Within hybrid DFT (HSE06), TiSi2C3 (space group Imm2) (remark: doubtful) is found to have a harmonic average of the effective mass of holes over crystal directions of 0.873 mₑ.
ordered Ba0.2Sr0.8Te (space group C2/m) was studied in DFT-PBEsol, where its harmonic average of the effective mass of holes over crystal directions equals 0.336 mₑ and its highest Gamma-point phonon wavenumber of the calculated cell equals 134.9 1/cm.
VSc2PO8 (space group I-4m2) was studied in DFT (LDA), where its harmonic average of the effective mass of holes over crystal directions equals 5.207 mₑ.
Within HSE06+D3(BJ), MgNb2O2F8 (space group C2/m) (remark: doubtful) is found to have a harmonic average of the effective mass of holes over crystal directions of 5.530 mₑ.
Within DFT-PBEsol, Zn3Cd3MgSe7 (space group R3m) is found to have a harmonic average of the effective mass of holes over crystal directions of 0.235 mₑ, a Hill-averaged shear modulus G_H of 19.12 GPa, an E_VRH of 51.43 GPa, an elastic tensor component C11 of 83.98 GPa and an elastic tensor component C12 of 40.42 GPa.
Within MS2, Cd5MgS3Se3 (space group P3m1) is found to have a harmonic average of the effective mass of holes over crystal directions of 0.375 mₑ.
MgPbS2 (space group C2/m) was studied in rVV10 (remark: doubtful: it relaxed to a cell whose proportions differ from the given one's by over 8%), where its harmonic average of the effective mass of holes over crystal directions equals 0.328 mₑ, its Hill-averaged shear modulus G_H equals 33.00 GPa, its E_VRH equals 84.31 GPa, its highest Gamma-point phonon wavenumber of the calculated cell equals 258.0 1/cm and its Voigt-Reuss-Hill Poisson ratio ν_VRH equals 0.277.
PSeBr (space group R3m) was studied in SOGGA, where its harmonic average of the effective mass of holes over crystal directions equals 0.527 mₑ.
Within SG4, ZrGeO4 (space group Cmmm) is found to have a harmonic average of the effective mass of holes over crystal directions of 1.708 mₑ, a Hill-averaged shear modulus G_H of 106.9 GPa, an E_VRH of 275.5 GPa, a Voigt-Reuss-Hill Poisson ratio ν_VRH of 0.289 and a polycrystalline longitudinal sound velocity of 7.965 km/s.
Within r2SCAN+D3(BJ)-ATM, RbGeSbBr6 (space group P312) (remark: doubtful) is found to have a harmonic average of the effective mass of holes over crystal directions of 5.361 mₑ.
Within DFT (LDA), LaAuOS (space group Cmme) is found to have a harmonic average of the effective mass of holes over crystal directions of 0.252 mₑ.
ordered Hf0.5Zr0.5Br4 (space group P2) was studied in rVV10 (remark: doubtful), where its harmonic average of the effective mass of holes over crystal directions equals 1.096 mₑ.
VGa3O7 (space group R3m) was studied in DFT (r2SCAN), where its harmonic average of the effective mass of holes over crystal directions equals 2.025 mₑ.
Zn2Cd2SeTe3 (space group Pmm2) was studied in DFT (r2SCAN), where its harmonic average of the effective mass of holes over crystal directions equals 0.229 mₑ.
SrAu2GeS2Se2 (space group C2) was studied in TASK, where its harmonic average of the effective mass of holes over crystal directions equals 0.723 mₑ.
Ba2SCl2 (space group P-3m1) was studied in DFT (LDA) (remark: doubtful), where its harmonic average of the effective mass of holes over crystal directions equals 2.427 mₑ.
Within mBEEF, AcZn2VN4 (space group I-42m) is found to have a harmonic average of the effective mass of holes over crystal directions of 0.708 mₑ.
CdBa2O3 (space group C2/c) was studied in DFT (r2SCAN) (remark: doubtful), where its harmonic average of the effective mass of holes over crystal directions equals 2.149 mₑ.
Within HLE16, Sr4B2O6BrCl (space group P3m1) is found to have a harmonic average of the effective mass of holes over crystal directions of 1.859 mₑ.
AlGaAg2Se4 (space group I-42m) was studied in DFT (r2SCAN), where its harmonic average of the effective mass of holes over crystal directions equals 0.297 mₑ.
Mg2Cd4S3Se3 (space group P3m1) was studied in r2SCAN+D3(BJ)-ATM, where its harmonic average of the effective mass of holes over crystal directions equals 0.501 mₑ.
Within DFT (r2SCAN), Cd2SnSiAs4 (space group I-4) is found to have a harmonic average of the effective mass of holes over crystal directions of 0.117 mₑ.
Within r2SCAN+rVV10, HgLiKS2 (space group I-4m2) is found to have a harmonic average of the effective mass of holes over crystal directions of 0.526 mₑ.
SnTiZrS6 (space group P3m1) was studied in DFT (LDA), where its harmonic average of the effective mass of holes over crystal directions equals 0.816 mₑ.